Computed values

Compound & Symmetry & Case & Functional & θ$_{D}$ from the mean sound velocity [K] \\
\hline
F6 Na2 W1 & Immm, No. 71 & - & r²SCAN & 379.7 \\
ZnAl2SnO6 & R3 & R3 order with 77% unlike pairs & SevenNet-l3i5 (machine-learned potential) & 592.3 \\